[HSE] PtPdV6Si2Ge2 (Pm) (remark: doubtful: it includes the strain energy of another functional's geometry): energy of mixing from PtPdV6Si4 and PtPdV6Ge4 in the Pm structure = 3.241 meV/atom